Computed values

Within BEEF-vdW, Zr3Mo2C2N3 in R3m, #160 (at p = 5 GPa) is found to have a near-Fermi-level density of states (DOS, window half-width ≈ 0.2 eV) of 0.462 states/eV per atom. Within PBEsol, Ca2CO4 in Pnma, #62 (remark: doubtful) is found to have a hole effective mass m_h* harmonically averaged over directions of 2.096 mₑ. Zr2SnSSe5 in Cm, #8 was studied in SCAN+rVV10, where its enthalpy of formation equals -1.12 eV atom⁻¹. Within LDA, C10H14MgN4O8 in P-1, #2 (at p = 2 GPa) (remark: doubtful) is found to have a hole effective mass m_h* harmonically averaged over directions of 6.562 mₑ. Within r2SCAN, FeIrPt6 in I4/mmm (+2% biaxial strain in the (001) plane) is found to have a mean atomic volume of 15.1 Å³/atom. Zr2WRu3Si3 in Amm2, #38 (biaxially strained by +1.5% in the (001) plane) was studied in r2SCAN, where its longest Si–X distance (X = first-shell neighbor) equals 2.797 Å and its out-of-plane strain ε_⊥ for the (001) orientation equals -1.370 %. C16H22N2O4S in P1 (at 4 GPa) was studied in PBEsol+D3, where its computed smallest direct gap equals 1.242 eV. Pt5S in C2/m was studied in HSE06, where its mean atomic volume equals 15.4 Å³/atom. scandium oxyiodide in Pmmn, #59 was studied in vdW-DF-cx, where its hole effective mass m_h* harmonically averaged over directions equals 0.893 mₑ. Cs2YbBrCl3 in Cmmm was studied in PBEsol (remark: doubtful), where its hole effective mass m_h* harmonically averaged over directions equals 2.817 mₑ. ZnPbO3 in R-3, #148 was studied in HSE06, where its mean atomic volume equals 12.2 Å³/atom. Pt4Cu3 in R3, #146 was studied in PET-MAD-S 1.6 (machine-learned potential), where its mean atomic volume equals 13.9 Å³/atom.